## FeIrS4 (space group P21/c), 193Ir Mössbauer spectrum
DFT (r2SCAN) results
Mössbauer quadrupole splitting of iridium: -0.70 mm/s
V_zz at the Ir nucleus: -4.09 ×10²¹ V/m²
asymmetry parameter η of the Ir EFG tensor: 0.82

## BaAuGe (space group P63/mmc), 197Au Mössbauer spectrum
DFT (r2SCAN) results
Mössbauer quadrupole splitting of gold: 3.26 mm/s
V_zz at the Au nucleus: 30.7 ×10²¹ V/m²
asymmetry parameter η of the Au EFG tensor: 0.00

## Pd₃AuGa (space group P-1, triclinic), recoil-free γ-ray resonance absorption by gold-197
DFT (r2SCAN) results
Mössbauer quadrupole splitting of gold: 0.88 mm/s
V_zz at the Au nucleus: 7.22 ×10²¹ V/m²
asymmetry parameter η of the Au EFG tensor: 0.97

## RbHgIrF₆ (space group P312, trigonal), recoil-free γ-ray resonance absorption by iridium-193
DFT (r2SCAN) results
Mössbauer quadrupole splitting of iridium: -0.79 mm/s
V_zz at the Ir nucleus: -5.11 ×10²¹ V/m²
asymmetry parameter η of the Ir EFG tensor: 0.00

## Ca₃Ir (space group Cmcm, orthorhombic), recoil-free γ-ray resonance absorption by iridium-193
r²SCAN+rVV10 results
Mössbauer quadrupole splitting of iridium: 0.96 mm/s
V_zz at the Ir nucleus: 6.16 ×10²¹ V/m²
asymmetry parameter η of the Ir EFG tensor: 0.23

## Ba₈IrAu₂Zn (space group P2/m, monoclinic), recoil-free γ-ray resonance absorption by iridium-193
DFT (r2SCAN) results
Mössbauer quadrupole splitting of iridium: -0.45 mm/s
V_zz at the Ir nucleus: -2.67 ×10²¹ V/m²
asymmetry parameter η of the Ir EFG tensor: 0.78

## Au2NbVS4 (space group P-6m2), 197Au Mössbauer spectrum
DFT (r2SCAN) results
Mössbauer quadrupole splitting of gold: -4.29 mm/s
V_zz at the Au nucleus: -40.4 ×10²¹ V/m²
asymmetry parameter η of the Au EFG tensor: 0.01

## Ca₂Au₂Al (space group C2/c, monoclinic), recoil-free γ-ray resonance absorption by gold-197
DFT (r2SCAN) results
Mössbauer quadrupole splitting of gold: 2.84 mm/s
V_zz at the Au nucleus: 26.8 ×10²¹ V/m²
asymmetry parameter η of the Au EFG tensor: 0.03

## HfIrGa (space group Pnma), 193Ir Mössbauer spectrum
DFT (r2SCAN) results
Mössbauer quadrupole splitting of iridium: 4.19 mm/s
V_zz at the Ir nucleus: 24.5 ×10²¹ V/m²
asymmetry parameter η of the Ir EFG tensor: 0.83

## PdIrVO₆ (space group P-31c, trigonal), recoil-free γ-ray resonance absorption by iridium-193
DFT (r2SCAN) results
Mössbauer quadrupole splitting of iridium: -0.84 mm/s
V_zz at the Ir nucleus: -5.44 ×10²¹ V/m²
asymmetry parameter η of the Ir EFG tensor: 0.00

## FrAuS2 (space group Cmcm), 197Au Mössbauer spectrum
r²SCAN+rVV10 results
Mössbauer quadrupole splitting of gold: 2.54 mm/s
V_zz at the Au nucleus: 23.0 ×10²¹ V/m²
asymmetry parameter η of the Au EFG tensor: 0.51

## Hf₂AuIn (space group P4/mmm, tetragonal), recoil-free γ-ray resonance absorption by gold-197
DFT (r2SCAN) results
Mössbauer quadrupole splitting of gold: -2.38 mm/s
V_zz at the Au nucleus: -22.5 ×10²¹ V/m²
asymmetry parameter η of the Au EFG tensor: 0.00